compound  case  functional  remark  result
gaseous N2H2  name: diazene  ωB97X-D3(BJ)  -  r(N–H) 1.032 Å; r(N-N) 1.233 Å
Si dangling bond (backed by three O) with added NH2 near the interface of SiO2 on the polar faces of 4H-SiC  4.6 Å into a-SiO2 from interface 1, SiO2/4H-SiC(0001) (Si face)  DFT-r2SCAN  one site in one model; this method missed its lab check  N–H bond length in charge state 0 1.006 Å; N-H stretch harmonic vibrational frequency in the 0 charge state 3633 cm⁻¹; anharmonic N–H stretching frequency, charge state 0 3494 cm⁻¹; harmonic ν̃(N–D) for defect charge 0 2654 cm⁻¹; anharmonic N–D stretching-mode wavenumber (q = 0) 2580 cm⁻¹
gaseous pyrazole  -  ωB97X-D3(BJ)  -  r(N–H) 1.005 Å
gaseous Hacnac⁻  doublet, anion of: 4-methylamino-3-penten-2-one  ωB97X-D3(BJ)  more diffuse functions might bind the anion more; the ion is at best metastable  r(N–H) 1.025 Å; r(C–O) 1.290 Å
near-interface O vacancy with incorporated NH in model 2 of the a-SiO2/a-InGaZnO4 stack  0.5 Å from interface 1 on the amorphous InGaZnO4 side  DFT-r2SCAN  one site in one model; this method missed its lab check  N–H bond length in charge state 0 1.019 Å; N-H stretch harmonic vibrational frequency in the 0 charge state 3431 cm⁻¹; anharmonic N–H stretching frequency, charge state 0 3274 cm⁻¹; harmonic ν̃(N–D) for defect charge 0 2507 cm⁻¹; anharmonic N–D stretching-mode wavenumber (q = 0) 2423 cm⁻¹
an N dangling bond (backed by two Si) with added H near the interface of Si3N4 on Si(001)  4.4 Å into the amorphous Si3N4 from interface 1  DFT-r2SCAN  one site in one model; this method missed its lab check  N–H bond length in charge state 0 1.014 Å; N-H stretch harmonic vibrational frequency in the 0 charge state 3513 cm⁻¹; anharmonic N–H stretching frequency, charge state 0 3363 cm⁻¹; harmonic ν̃(N–D) for defect charge 0 2567 cm⁻¹; anharmonic N–D stretching-mode wavenumber (q = 0) 2486 cm⁻¹
gaseous 4-NCC6H4NH2  name: 4-aminobenzonitrile  ωB97X-D3(BJ)  -  r(N–H) 1.006 Å; length of the shortest C-N bond 1.153 Å; longest C–N bond distance 1.384 Å; shortest bond distance r(C–C) 1.388 Å; C-C bond length (max.) 1.442 Å; r(C–H) 1.094 Å
N dangling bond (backed by two Si) with added H near the interface of nitrided SiO2 on Si0.75Ge0.25(110) strained to Si  in the Si0.75Ge0.25, 0.2 Å away from interface 2  DFT-r2SCAN  one site in one model; this method missed its lab check  N–H bond length in charge state 0 1.016 Å; N-H stretch harmonic vibrational frequency in the 0 charge state 3441 cm⁻¹; anharmonic N–H stretching frequency, charge state 0 3253 cm⁻¹; harmonic ν̃(N–D) for defect charge 0 2514 cm⁻¹; anharmonic N–D stretching-mode wavenumber (q = 0) 2414 cm⁻¹